Calculations on the (110) surface of alpha-Sn (Fd-3m) (7.1 Å film, hydrogen-capped) with LDA yield an ionization energy of 4.75 eV.

With HSE06@PBE, we obtain for a trigonal AlGaP2(11-20) slab (P3m1) (5.8 Å film) an ionization energy of 6.18 eV.

With HSE06@PBE, we obtain for a chalcopyrite LISe(1 1 0) slab (6.3 Å film) an ionization energy of 6.37 eV.

With PBEsol+D3(BJ), we obtain for a wurtzite aluminium nitride(10-10) slab (8.1 Å film) an ionization energy of 5.70 eV. Measurements on AlN (P63mc) find an ionisation energy of 9.5 eV (air-exposed epitaxial film, unchanged after sputter and anneal, synchrotron ARUPS).

Calculations on a hexagonal TiSiC2(11-20) slab (P63mc) (4.8 Å film) with PBEsol yield an ionization energy of 4.49 eV.

Calculations on a 2D sheet of rhombohedral HfZrTiS6 (R3) (1 layer) with r²SCAN+D3(BJ) yield an ionization energy of 6.55 eV.

With HSE03, we obtain for a sheet of BiSbTe3 an ionization energy of 5.29 eV.

With HSE06@PBE, we obtain for a 2D sheet of monoclinic HfSn3S4Se4 (Pm) (2 layers) (remark: doubtful) an ionization energy of 6.40 eV.

Calculations on a Ruddlesden-Popper dibarium stannate(0 0 1) slab (I4/mmm) (6.6 Å film) with HSE06@PBE yield an ionization energy of 4.88 eV.

With PBEsol, we obtain for an orthorhombic Mg4ZnO5(0 1 0) slab (Immm) (4.2 Å film) an ionization energy of 5.04 eV.

Calculations on a thin (111)-oriented layer of calcium difluoride (CaF2) (about 13 Å thick, with H for the outermost F) with PBE yield an ionization energy of 5.98 eV.

With PBE, we obtain for a rhombohedral MgInAlO4(11-20) slab (R3m) (8.3 Å film) an ionization energy of 5.70 eV.

With LAK, we obtain for a 2D sheet of rhombohedral GeBi2Te4 (R-3m) (1 layer) an ionization energy of 5.28 eV.

With PBEsol, we obtain for a monoclinic Al3PAsSb(0 1 0) slab (Cm) (8.2 Å film) an ionization energy of 5.33 eV.

With PBEsol, we obtain for the (1 0 0) face of monoclinic magnesium metasilicate (MgSiO3) (C2/m) (5.2 Å film) an ionization energy of 6.38 eV.

With HSE06, we obtain for a rock-salt barium monotelluride(1 1 0) slab (Fm-3m) (7.5 Å film) an ionization energy of 4.04 eV. Measurements on BaTe (cubic, Fm-3m) find an ionisation energy of 4.8 eV (298 K, photoelectric threshold).